Q: What does HSE give for nitrogen vacancy near the SiO2/GaN(1-100) interface (GaN side of interface 2, depth 1.8 Å, 4 Ga first neighbours) (remark: one site in one model; the defect moves or rebonds away from this site; a charge may be bound only by the small cell)?
A: The net spin moment (charge state +2) is 1 μB, the shortest distance across the vacancy, Ga-Ga (charge state +2) is 3.10 Å and the largest Hirshfeld spin of one atom, on Ga (charge state +2) is 0.28 μB.

Task: estimate the PW6B95-D3(BJ)//ωB97X-D3(BJ) result for the post-reaction complex of the ligand exchange In(CH3)3 + SiCl4 → In(CH3)2Cl + SiCl3CH3 in the gas phase (multiplicity = 1) (remark: not checked against measurements).
Answer: enthalpy at 298 K relative to the separated reactants -122.0 kJ/mol

Task: estimate the HSE06-D3//r2SCAN+rVV10 result for MgCp2 adsorbed on bare bixbyite In2O3(111) (intact molecule, surface coverage 0.56 nm^-2) (remark: not checked against measurements; partly dissociated, with a bond stretched by over 18%).
Answer: adsorption energy (negative if bound) -2.08 eV

Task: estimate the HSE06 on r2SCAN geometries result for GaAs (F-43m) with Cd on 3.7% of the Ga sites (8.1×10²⁰ cm⁻³) (periodic array of neutral dopants, at the undoped r2SCAN lattice, no spin-orbit coupling) (remark: not checked against measurements).
Answer: band velocity relative to the undoped band's (corrected for the array's band folding, at the Fermi surface) 0.98, spectral weight kept by the unfolded band (at the Fermi surface) 84 %, share of the band on Cd (at the Fermi surface) 4.8 % and share of the band on the replaced atom before doping (at the Fermi surface) 1.0 %

Q: What does HSE06 + transition-state theory with r2SCAN prefactors give for interstitial H in amorphous In-Ga oxide (In:Ga = 1:5) (180-atom sample no. 3) (remark: a learned potential made the glass; the activation energy is too high, to judge by measurements)?
A: The activation energy of the defect's diffusivity (charge +1, 100 to 400 °C) is 1.63 eV and the log10 of the diffusivity's Arrhenius prefactor in cm²/s (charge +1, 100 to 400 °C) is -0.5.

Task: estimate the a collision-limit estimate on ωB97M(2)//PBE0-D3(BJ) result for the gas-phase reaction Sn(NH2)(NMe2)3 → Sn(NMe2)3 + NH2 (remark: not checked against measurements).
Answer: log10 of an upper bound on the high-pressure rate constant in s⁻¹ (200 °C) -14.8, log10 of an upper bound on the high-pressure rate constant in s⁻¹ (300 °C) -9.1 and log10 of an upper bound on the high-pressure rate constant in s⁻¹ (400 °C) -5.0

Q: What does CCSD(T)//ωB97X-D3(BJ) give for the gas-phase dissociative ionization e⁻ + Te(OH)(OEt) → Te(OEt) + OH⁺ + 2 e⁻ (remark: not checked against measurements)?
A: The thermochemical threshold energy at 0 K is 15.84 eV.

Task: estimate the rev-vdW-DF2 result for the reaction Ru(acac)2(CO)2* → Ru(acac)(CO)2* + acac* on Ru(0001) precovered with 5.7 NH per nm² (1.59 nm² cell, acac: acetylacetonate) (remark: this method missed its lab check on clean surfaces' barriers; DFT didn't follow the whole path).
Answer: activation barrier from the adsorbed reactant 0.76 eV

Task: estimate the HSE result for a Hf atom (bonded to 4 O at 1.95 to 2.01 Å and 1 F at 2.30 Å; bonded to the added F; 1.4 Å into the amorphous HfO2 from the interface) at an O vacancy with added F (charge +1; 0.8 Å into the amorphous InGaZnO4 from the interface) in a stack of bilayer of a-HfO2 on top of a-InGaZnO4 (remark: one small model of the interface; includes a wider rearrangement of the stack; atoms move off their sites).
Answer: intrinsic-atomic-orbital (IAO) charge of Hf (ground state) 1.57 e

Task: estimate the r2SCAN+rVV10 result for planar-constrained hexagonal h-Al0.67Sc0.33N with 8.33% of the cations replaced by La (in-plane lattice fixed to that of wurtzite (0001) at +2% biaxial strain, one Al28Sc16La4N48 special quasirandom structure).
Answer: effective coordination number of Al 3.7, mean bond length of Al 1.909 Å, effective coordination number of Sc 4.3, mean bond length of Sc 2.082 Å, effective coordination number of La 4.6 and mean bond length of La 2.311 Å

Q: What does HSE06 on r2SCAN geometries give for a Zn atom (bonded to 4 O at 1.92 to 2.07 Å) (the highest in coupling of 3 such) in amorphous In-Ga-Zn oxide (In:Ga:Zn = 2:1:3) (defect-free, quenched sample 2) (remark: such values missed their lab check; a learned potential made the glass)?
A: The quadrupole coupling C_Q of ⁶⁷Zn is 24.5 MHz.

Q: What does LDA give for Hf0.5Zr0.5O2 + 3.12 at.% Lu + 3.12 at.% Ta (cation basis), orthorhombic Pbca, antipolar (zero external stress, random alloy modelled by one Hf15Zr15LuTaO64 SQS) (remark: not checked against measurements)?
A: The shortest edge of the pseudocubic cell is 4.968 Å, the middle edge of the pseudocubic cell is 5.018 Å and the longest edge of the pseudocubic cell is 5.193 Å.

Task: estimate the G₀W₀@r2SCAN + r2SCAN relaxation energies result for Ta on Al's site in InAl7N8 (space group Cm) (an ordered alloy, on the 4b site with 4 N neighbours at a mean 1.90 Å) (remark: spin-orbit coupling matters here, and is left out; less sure for a partly filled d or f shell; the host's gap may be too narrow; not converged with the cell's size; not checked against measurements).
Answer: transition level above valence band (+2/+1) 3.38 eV

Task: estimate the rev-vdW-DF2 result for the reaction H2O2* → OOH* + H* on Rh(111) (remark: not checked against measurements; a bond is so stretched that an adsorbate may be little more than its pieces).
Answer: reaction energy (each species adsorbed separately) -0.26 eV

Task: estimate the ωB97M-V//ωB97X-D3(BJ) result for the SiHF2 + H channel of gas-phase SiH2F2 dissociation (remark: not checked against measurements).
Answer: bond dissociation energy at 0 K 4.09 eV

Task: estimate the r2SCAN+rVV10 in VASP result for atomic Cl adsorbed on Si(111), with one CH3 on each top Si atom (coverage 0.87 per nm²) (remark: not checked against measurements; the gap nearly closes, so it's sensitive to the cell and method).
Answer: adsorption energy (negative if bound) -1.04 eV and adsorption energy (against half a free Cl2 molecule) 0.25 eV

Q: What does LAK on r2SCAN geometries give for an O atom (bonded to 4 In; 3.63 Å from the defect) at interstitial H (charge -1; as H on metal; nearest metals Ga at 1.5 Å, Ga at 2.1 Å, In at 2.8 Å, Ga at 2.8 Å and In at 2.9 Å) in amorphous oxide of In and Ga in the atomic ratio 1:2 (remark: such values missed their lab check; a learned potential made the glass; usually not the lowest form at this charge)?
A: The quadrupole coupling C_Q of ¹⁷O is 2.49 MHz.

Q: What does RPBE//r2SCAN+rVV10 give for the etch step *OH + *OH → *O + H2O(g) (H2O forming from OH and a neighbouring OH; once the site has reacted with 2 HCl) on tetragonal SrTiO3(001) exposing a bare SrO surface plane (1.21 nm² surface cell) (remark: not checked against measurements; the product is barely a minimum)?
A: The desorption energy of the gaseous product is 0.62 eV.

Q: What does transition-state theory on rev-vdW-DF2//r2SCAN+rVV10 give for the reaction Ru(acac)2(CO)2 → Ru(acac)2(CO)* + CO (Ru(acac)2(CO)2 = bis(acetylacetonato)dicarbonylruthenium) at a full inhibitor layer of acetic acid (bound by AcOH + OH* → C2H3O2* + H2O; 3.4 per nm²) on amorphous SiO2 with 4.1 OH per nm² (1.45 nm² cell, gas at 10 Pa) (remark: not checked against measurements; an unconfirmed saddle; one patch of a glass that a learned potential made; the slab has a lower form; with estimated vibrations)?
A: The log10 of the reverse rate constant in s⁻¹ (250 °C) is 12.1 and the log10 of the reaction probability per collision (250 °C) is -21.8.

Q: What does r2SCAN on r2SCAN+rVV10 geometries give for a surface Al atom (bonded to 6 Ni and 3 Al, and to Cl of the adsorbate; 0.1 Å above the adsorbate-free surface's top heavy atom) beside intact adsorbed MoOCl4 on bare NiAl(110) (coverage 1.08 per nm²) (remark: may be in another magnetic state; at best metastable, as a reacted form is lower)?
A: The Bader charge of Al (ground state) is 1.75 e and the Bader charge of Al (with the core hole, counting its charge) is 0.34 e.

Q: What does PBE0-D3(BJ)/SMD//B3LYP-D4 give for the aqueous cleavage of the B-O bond of B(OH)2-OB(OH)2 (a cluster model of B2O3) by water (helped by H3PO4) (3 further explicit waters, etchant at 1 mol/L, associative path) (remark: this method missed its lab check)?
A: The Gibbs energy barrier at 25 °C (largest rise from the reactants or any minimum reached first) is 44.2 kJ/mol and the log10 of the Eyring rate per bond in s⁻¹ (25 °C, 1 mol/L of etchant) is 5.1.

Task: estimate the HSE06 on r2SCAN geometries result for Sn interstitial in a-AlN (ground-state site in each structural model, averaged over models) (remark: not checked against measurements; a learned potential made the glass; a charge between them is left out, as it didn't stay on the guest).
Answer: transition level above valence band (+4/+2) 0.92 eV

Q: What does r²SCAN give for interstitial B at the coincidence interface of tetragonal MoSi2(110) with β-Si3N4(0001) (A = 0.53 nm² per solute, coincidence lattice of 3:1 surface meshes, azimuthal rotation 29.9°, Si3N4 strained by 3.1% and 2.8%) (remark: this method missed its lab check; an idealized interface, with no sites tried inside the Si3N4; the fracture surfaces are metastable; may not be fully relaxed)?
A: The Rice-Wang change in the work of separation per solute atom (negative if embrittling) (solute on the MoSi2 fracture surface) is 1.68 eV and the change in the work of separation per area (solute on the MoSi2 fracture surface) is 0.51 J/m².

Task: estimate the r2SCAN + Boltzmann transport with electron-phonon scattering result for B2 YAu (space group Pm-3m) (remark: this method missed its lab check).
Answer: phonon-limited resistivity at 295 K 26.4 μΩ cm and electron mean free path at 295 K, as ρλ over the phonon-limited resistivity 4.59 nm